Simulation summary

formula; system; theory; remark; result
cleavage of oxygen from surface-bound MoO2, with MoO and O both staying adsorbed, on tetragonal MoSi2(112) terminated by silicon; -; harmonic transition-state theory on optB88-vdW//rev-vdW-DF2; "the same calculation in rev-vdW-DF2 missed its lab check on barriers; a much lower path may exist"; "log10 k_fwd (s⁻¹) at 200 °C 0.2; log10 k_fwd (s⁻¹) at 300 °C 2.4; log10 k_fwd (s⁻¹) at 400 °C 3.9; log10 of the reverse reaction rate per site in s⁻¹ at unit coverages and 300 °C 5.1"
reaction AlH3* + CuI* → AlH3I* + Cu* on Cu(111); -; harmonic transition-state theory on rev-vdW-DF2; "this method missed its lab check on barriers; close to its periodic image, so may depend on the cell's size; the barrier may be too low, as DFT didn't follow the whole path; a lower minimum lies just before the saddle; no saddle was found on the path"; "log10 of the forward rate coefficient in s⁻¹ per surface site at 200 °C, for unit coverages of the reactants 10.0; log10 of the forward rate coefficient in s⁻¹ per surface site at 300 °C, for unit coverages of the reactants 10.6; log10 of the forward rate coefficient in s⁻¹ per surface site at 400 °C, for unit coverages of the reactants 11.1"
the reaction Ir(CH2CHCH2)(CO)3* → Ir(CH2CCH2)(CO)3* + H* on Si-terminated IrSi(011) (axes b < a < c); -; harmonic transition-state theory on optB88-vdW//rev-vdW-DF2; the same calculation in rev-vdW-DF2 missed its lab check on barriers; "log10 k_fwd (s⁻¹) at 200 °C -0.3; log10 k_fwd (s⁻¹) at 300 °C 2.1; log10 k_fwd (s⁻¹) at 400 °C 3.8; log10 of the reverse reaction rate per site in s⁻¹ at unit coverages and 300 °C 0.0; log10 of the reactive sticking probability at 300 °C 0.0"
elementary step CH3CH(CH3)OH* → CH3CH(CH3)O* + H* on F-covered Ir(111) with 11.6 preadsorbed F atoms per nm²; 1.03 nm² cell; harmonic transition-state theory on RPBE//rev-vdW-DF2; may be too fast, as any rise to the separated fragments isn't counted; "log10 k_fwd (s⁻¹) at 200 °C -1.2; log10 k_fwd (s⁻¹) at 300 °C 1.2; log10 k_fwd (s⁻¹) at 400 °C 3.0"